First-principles data

With r2SCAN on r2SCAN+rVV10 geometries, we obtain for a C atom (bonded to 3 H, and to Si of the surface) of intact adsorbed GaMe3 on bare β-Si3N4(10-10) (coverage 0.76 per nm²) (remark: partly dissociated, with a bond stretched by over 18%; at best metastable, as a reacted form is lower) a Bader charge of C (ground state) of -0.69 e.
Calculations on a Si atom (in C6H15O3Si; bonded to 3 O, and to O of the surface) of reacted Si(OEt)4 (split into C6H15O3Si (on Hf and O) and C2H5O (on Hf)) on bare monoclinic-phase HfO2 (001) substrate (areal coverage of 0.95 per square nanometer) with r2SCAN+rVV10 (remark: the surface is metastable, as it has a lower form; other products may be lower) yield a shortest bond length Si-O of 1.61 Å, a longest bond length Si-O of 1.70 Å, a bond length Si-O (to the surface) of 1.59 Å and a height above the adsorbate-free surface's top heavy atom of 1.3 Å.
Calculations on isolated Pd adatom on an unsupported 1T-PtS2 monolayer with HSE06 (remark: such sites, shapes and spins missed their lab check) yield a height of the Pd atom above the sheet's outer atomic plane (charge 0) of 1.56 Å, a Bader charge of the Pd atom (charge 0) of 0.17 e, a net spin moment (charge -1) of 1 μB, a distance from the Pd atom to its nearest neighbour, S (charge -1) of 2.42 Å, a height of the Pd atom above the sheet's outer atomic plane (charge -1) of 1.48 Å and a Bader charge of the Pd atom (charge -1) of 0.12 e.
With r2SCAN+rVV10, we obtain for the etch step *In + *OH + HF(g) → *In-F + H2O(g) (HF turning OH into H2O) on bixbyite-phase In2O3(111) after hydroxylation, with 3.4 μ-OH per nm² (simulation cell of 1.78 nm²) a In-F distance in the product between the atoms that were meant to bond of 3.32 Å.